{"formula": "CsAgF3 perovskite", "xc": "DFT-PBE", "lattice parameter along the a axis [angstrom]": 6.583, "cell parameter along the c axis [angstrom]": 8.748, "density [g cm⁻³]": 5.218, "mean NN distance [angstrom]": 2.331, "avg. distance from Ag to its 4 NNs [angstrom]": 2.138, "measured": "a = 6.489, c = 8.52 Å (tetragonal distorted perovskite)"}